First-principles data

crystal, symmetry, method, formation energy per atom [eV/atom]
trigonal Sc3GaAl2N6, P-3m1, PET-OMAD-S (machine-learned potential), -1.48
orthorhombic BaSr3H4P4, Imm2, HSE, -0.77